Formula & Case & Functional & Remark & Hf 4f7/2 binding energy shift relative to the substrate peak [eV] \\
\hline
bare (1̄11) surface of monoclinic HfO₂ & Hf atom (bonded to 4 I, and to 2 O of the surface) of intact adsorbed HfI4, coverage 0.76 per nm² & HSE06 ΔSCF on r²SCAN+rVV10 geometries & its lab check passed, but had no case like this; less sure for a transition metal in a compound & 0.38 \\